Ta substituting for Ti in TiPt7 (C2/m) (1 in 4) was studied in HSE06 hybrid DFT, where its electronic density of states near the Fermi level (within about 0.4 eV) equals 0.589 states/eV per atom. Within r2SCAN meta-GGA, a substitutional iridium impurity at the platinum site (Ir_Pt) in Pt2B (#194) (substituted fraction x = 1/16) is found to have a ΔE_sub of 0.3 eV. A substitutional selenium impurity at the chlorine site (Se_Cl) in K4HClBr2 (#10) (substituted fraction x = 1/4) was studied in AM05, where its total magnetic moment per cell equals 0.999 μB. Within DFT (PBEsol), Ga substituting for Cd in Mg3CdS4 (P-43m) (1 in 8) is found to have a ΔE_sub of 1.1 eV. A neutral vacancy on the nitrogen sublattice (V_N) (site 2 of 6) in AlGaN2 (#8) (36-atom host supercell) was studied in r2SCAN meta-GGA, where its mean outward displacement of first-shell atoms from the defect site equals -0.046 angstrom and its maximum atomic displacement in the host lattice equals 0.119 angstrom. The (110) surface of InIr2W (#123) (4.0 Å thick layer) was studied in HSE06 hybrid DFT, where its calculated energy gap equals 0.0 eV. Within HSE12s, the (100) surface of NiRuScSi2 (#119) (5.8 Å thick layer) is found to have an electronic density of states near the Fermi level (within about 0.2 eV) of 0.477 states/eV per atom. The (010) surface of AgPdSr2 (#11) (4.6 Å thick layer) was studied in r²SCAN+SOC, where its WF equals 2.7 eV. Within HSE06 hybrid DFT, In substituting for Ag (site 1 of 7) in NiAg11Sn4 (Pmm2) (1 in 22) is found to have a ΔE_sub of 0.2 eV. Zr2Hf3S6Se4 (#8) was studied in rev-vdW-DF2, where its heat of formation equals -1.6 eV/atom. The (100) surface of NiLaSiN (#129) (7.6 Å thick layer) was studied in BEEF-vdW, where its calculated energy gap equals 0.0 eV. Within HSE06 hybrid DFT, La substituting for Nb in L12 NbRu3 (Pm-3m) (1 in 8) (remark: doubtful) is found to have a ΔE_sub of 2.4 eV.